With GLLB-SC, we obtain for ordered Sn<sub>0.5</sub>Si<sub>0.5</sub>O<sub>2</sub> in P-42<sub>1</sub>m a hole eff. mass (directional harmonic avg.) of 1.942 m_e.
Calculations on MgTeO in R3 with r²SCAN yield a hole eff. mass (directional harmonic avg.) of 0.626 m_e.
With LDA, we obtain for Cs2Pt3S2Se2 in Fmm2 (-3% uniaxial strain along [100]) (remark: doubtful) a hole eff. mass (directional harmonic avg.) of 1.080 m_e.
With PBE, we obtain for Li<sub>2</sub>SbNbO<sub>6</sub> in R-3 a hole eff. mass (directional harmonic avg.) of 2.255 m_e, a G<sub>H</sub> of 97.40 GPa, a Young's modulus E in the Hill approximation of 237.7 GPa, an elastic tensor component C<sub>11</sub> of 263.3 GPa and an elastic tensor component C<sub>12</sub> of 53.28 GPa.
Calculations on spinel CdIn<sub>2</sub>S<sub>4</sub> with LDA yield a hole eff. mass (directional harmonic avg.) of 0.919 m_e. Experiment gives it a hole mass of 0.3 m_e.
Calculations on ordered W<sub>0.25</sub>Mo<sub>0.75</sub>Te<sub>2</sub> in Pmm2 ((010) biaxial strain, ε<sub>∥</sub> = +1.6%, ε<sub>⊥</sub> = 0) with rev-vdW-DF2 yield a hole eff. mass (directional harmonic avg.) of 1.354 m_e and a mean in-plane stress (negative in compression) of 2.360 GPa.
Calculations on LaGaO3 in Imma (+0.75% uniaxial strain along [001]) with PBE (remark: doubtful) yield a hole eff. mass (directional harmonic avg.) of 1.545 m_e.
With LDA, we obtain for Sc2GaN3 in C2/m a hole eff. mass (directional harmonic avg.) of 0.418 m_e.